First-principles data

| Compound | Space group | Case | Method | Lattice parameter a [Å] | Unit cell dimension b [Å] | Lattice constant c [Å] |
|---|---|---|---|---|---|---|
| Cu2O | Cmme, #67 | +2.4% biaxial strain in the (110) plane | PBE | 5.836 | 6.239 | 4.412 |